Simulation summary

Calculations on a shorted ferroelectric capacitor of (001)-oriented ZrO₂ (space group Pca2_1) with SrO-terminated SrVO₃(001) electrodes (8 cation planes thick, cubic perovskite SrVO3 strained to fit the film, abrupt single-domain model, polarization counted from cubic fluorite, at the interface that the polarization points toward) with r2SCAN+rVV10 (remark: not checked against measurements; the electrode is strained by up to 6.3%) yield an interfacial Zr–Sr contact density (Zr in the film, Sr in the electrode) of 30.0 per nm², a minimum Zr(film)–Sr(electrode) interatomic distance d_min of 3.56 angstrom and an average Zr(film)–Sr(electrode) bond length of 3.66 angstrom.